First-principles data

At the optB88-vdW//rev-vdW-DF2 level, the reaction Rh(acac)(CO)2* → Rh(CO)2* + acac* on Rh(211) precovered with 1.7 acac per nm² (1.78 nm² cell, acac: acetylacetonate) (remark: the same calculation in rev-vdW-DF2 missed its lab check on clean surfaces' barriers; any barrier to entering the layer is left out) shows an ETS relative to the gas-phase reactant of -2.64 eV.